Computed values

BaSrHfS4 (Cmcm); AK13 (remark: doubtful); electron band mass 0.35 m₀
GaAlSTeSe (P1); r²SCAN; electron band mass 0.33 m₀
InHgTeI (P3m1), ε<sub>biax</sub> = -0.8% in the (0001) plane; MGGAC (remark: doubtful); electron band mass 0.21 m₀
AgK<sub>2</sub>Cs<sub>3</sub>Sb<sub>2</sub> (R-3m), ε<sub>biax</sub> = -2.4% in the (10-10) plane; AM05; electron band mass 0.18 m₀
Bi2WO6 (Aea2), -4.5% biaxial strain in the (001) plane; GAM; electron band mass 1.16 m₀
Cu<sub>3</sub>Na<sub>2</sub>RbP<sub>2</sub> (R-3m); GGA-PBEsol; electron band mass 0.17 m₀
SnRb<sub>2</sub>H<sub>5</sub>F (I4mm); r²SCAN; electron band mass 0.52 m₀
CH4N2Se (Pnma); mBJ; electron band mass 1.92 m₀